- amorphous Ga-Zn oxide (Ga:Zn = 2:1), Zn atom (neighbours O at 1.92, 1.93, 1.95 and 2.23 Å; nearest metal Ga at 2.93 Å; 3.97 Å from the defect) at an O vacancy (charge +1; the missing O was bonded to 3 Ga; nearest metals Ga at 1.5 Å, Ga at 2.0 Å, Ga at 2.9 Å, Zn at 3.4 Å and Ga at 3.5 Å): DFT (r2SCAN) (remark: a learned potential made the glass; this form is never the stable one in HSE06) s-orbital spin population in the atom's PAW sphere 0.002 electrons, p component of the local spin magnetization in the PAW sphere 0.001 electrons, l = 2 spin population in the atom's PAW augmentation sphere 0.001 electrons
- amorphous InGaZnO_x (In/Ga/Zn molar ratio 1/3/6), In atom (neighbours O at 2.03, 2.11, 2.14, 2.19 and 2.41 Å; nearest metal Ga at 3.18 Å; 4.86 Å from the defect) at an O vacancy (charge +1; the missing O was bonded to 2 Ga and 2 Zn; nearest metals Ga at 1.8 Å, Zn at 2.2 Å, Zn at 2.4 Å, Ga at 3.0 Å and Zn at 3.1 Å): HSE06 on r2SCAN geometries (remark: a learned potential made the glass; it may ionize in a larger cell; this form is never the stable one in HSE06) s-orbital spin population in the atom's PAW sphere 0.006 electrons, p component of the local spin magnetization in the PAW sphere 0.002 electrons, l = 2 spin population in the atom's PAW augmentation sphere 0.000 electrons
- non-crystalline In-Zn oxide of metal composition In:Zn = 5:1, In atom (neighbours O at 2.12, 2.13, 2.13, 2.15 and 2.18 Å; nearest metal Zn at 2.98 Å; 4.74 Å from the defect) at an O vacancy (charge +1; the missing O was bonded to 1 In and 2 Zn; nearest metals In at 1.7 Å, Zn at 2.1 Å, Zn at 2.7 Å, In at 3.6 Å and In at 3.6 Å): HSE06 on r2SCAN geometries (remark: a learned potential made the glass; this form is never the stable one in HSE06) s-orbital spin population in the atom's PAW sphere 0.002 electrons, p component of the local spin magnetization in the PAW sphere 0.002 electrons, l = 2 spin population in the atom's PAW augmentation sphere 0.001 electrons
- amorphous InGaZnO_x (In/Ga/Zn molar ratio 1/2/1), O atom (neighbours Ga at 1.88 Å (which has 3 O), In at 2.10 Å (6 O), In at 2.24 Å (6 O); 3.44 Å from the defect) at an O vacancy (charge +1; the missing O was bonded to 1 In, 1 Ga and 1 Zn; nearest metals Ga at 1.9 Å, Zn at 2.0 Å, In at 2.9 Å, Ga at 3.1 Å and Ga at 3.2 Å): DFT (r2SCAN) (remark: a learned potential made the glass; this form is never the stable one in HSE06) s-orbital spin population in the atom's PAW sphere 0.006 electrons, p component of the local spin magnetization in the PAW sphere 0.068 electrons